Simulation summary

Task: estimate the LAK ΔSCF on r2SCAN geometries result for a Ga atom (with a share of the trapped electrons; neighbours O at 1.86, 1.99 and 2.04 Å; nearest metal Zn at 2.56 Å; 3.43 Å from the defect) at interstitial H (charge -1; as a hydroxyl; nearest metals Ga at 2.4 Å, Ga at 2.4 Å, Ga at 2.7 Å, Zn at 2.8 Å and Ga at 3.1 Å) in amorphous Ga-Zn oxide (Ga:Zn = 2:1) (remark: not checked against measurements; a learned potential made the glass; metals trap two of the electrons; includes a lasting rearrangement of the glass; without the cell's charged background, about 0.2 eV higher per unit of positive charge).
Answer: Ga 2p core-level shift (CLS) from the mean Ga binding energy in the pristine film -0.66 eV